First-principles data

Q: What does DFT (LDA) give for a substitutional In impurity at the Sn site (In_Sn) (6-fold site) in Sn2GeSi3N8 [R3m, No. 160] (1 in 4) (remark: doubtful)?
A: The net μ_spin per cell is 0.012 Bohr magnetons and the maximum local spin moment is 0.002 Bohr magnetons.

Task: estimate the DFT-r2SCAN result for ScPd6PbGe [P-6, No. 174].
Answer: aggregate shear-wave velocity VS 1.847 km s⁻¹ and elastic-constant Debye temperature TD 243.3 K

Task: estimate the DFT-HSE06 result for a substitutional In impurity at the vanadium site (In_V) in Hf2VTe6 [P-1, No. 2] (1 in 4) (remark: doubtful: it includes the strain energy of another functional's geometry).
Answer: substitution energy E_sub 1.70 eV

Task: estimate the DFT-r2SCAN result for WAl12 [Im-3, No. 204] (remark: doubtful).
Answer: DOS near EF (about ±0.4 eV) 0.300 states/eV per atom

Task: estimate the DFT-PBEsol result for PbAl2ZrO6(10-10) surface [P-3m1, No. 164] (11.9 Å film).
Answer: VBM depth below vacuum 4.93 eV

Q: What does DFT-PBEsol give for Ag2GeTe3(010) surface [Cc, No. 9] (13.3 Å film)?
A: The surface formation energy is 0.31 J/m^2.

Q: What does EAM (force field) give for Ta2TiNi3Al18 [C2]?
A: The K0 is 82 GPa.

Task: estimate the r2SCAN+SOC result for Cd2HgSSe2 [P3m1, No. 156].
Answer: theoretical band gap 0.29 eV